According to GGA-PBEsol, interstitial F at the (011) twin boundary in C54 TiSi2 (0.88 solute atoms per nm², with a the shortest axis and c the longest) (remark: not checked against measurements) has a segregation energy relative to the equivalent site in bulk TiSi$_{2}$ (negative if bound), most stable site of -1.21 eV.